DFT results

Formula; Symmetry; Case; Functional; Remark; Result
Hf3ZrPd4Ge4; Pm; -; GGA-PBEsol; -; "isotropic shear modulus μ (Hill approximation) 85.26 GPa; VRH-averaged elastic modulus E 219.3 GPa; Γ-point frequency of the computational cell's topmost phonon branch 254.4 cm-1; ΔE_mix vs. Pnma ZrPdGe and Pnma HfPdGe -0.280 meV/atom; Voigt-Reuss-Hill Poisson ratio ν_VRH 0.286; longitudinal sound velocity vl (polycrystalline) 5.031 km s⁻¹"
YF₃; #165; lanthanum-for-yttrium substitution, 1 in every 6 substituted; r²SCAN; -; "a-axis length 6.846 Å; c 7.014 Å; average bond length at the dopant site (9 nearest neighbors) 2.458 Å; relative change in mean atomic volume 3.403 %"
double perovskite Ca₂FeOsO₆; -; -; GGA-PBEsol; doubtful; highest spin magnetic moment among all atomic sites 3.557 μ_B
CuNiO₂; #194; cobalt-for-nickel substitution, 1 in every 8 substituted; PBEsol+DMFT; -; "long-time d-shell moment in the paramagnet (maximum over sites) 1.567 μ_B; maximum equal-time d-shell moment 1.736 μ_B"
AgBS₂; -; (001) film, around 9 Å in thickness, indices relative to the ordered structure's axes, outermost S exchanged for Te; GGA-PBEsol; -; ionization energy 5.6 eV
ZrInTe; #129; phosphorus-for-tellurium substitution, 1 in every 8 substituted; GGA-PBEsol; -; average DOS within approximately ±0.4 eV of the Fermi level 0.531 states/eV per atom
Mg₂Zn₈Se₈TeS; #5; -; PET-OMAD-S (machine-learned potential); -; ΔEf -0.8 eV/atom
CmCl₃(0001) surface; #176; thickness t = 8.2 Å; HISS; -; electron affinity (EA) 2.2 eV
Hf3RhCu2; P4/mmm; (101) surface, 9.2 Å film; GGA-PBEsol; -; calculated band-gap energy 0.0 eV
orthorhombic FeSi₂; -; beryllium-for-silicon substitution (site 2 of 2), 1 in every 16 substituted; BEEF-vdW; doubtful: the moment doesn't fit the electron count, so bands are partly filled on this k-mesh; "total magnetic moment per cell 1.719 μ_B; highest spin magnetic moment among all atomic sites 0.731 μ_B"
TiV5Cr2; I4/mmm; -; r²SCAN; -; "a-axis length 5.935 Å; c 5.945 Å; crystallographic density Dx 6.447 g/cc; mean NN distance 2.572 Å; average distance from Cr to its 8 nearest neighbors 2.572 Å"
SrMnCr₂O₈; #147; -; PBEsol+DMFT; not the ground state; "long-time d-shell moment in the paramagnet (maximum over sites) 4.640 μ_B; maximum equal-time d-shell moment 4.681 μ_B"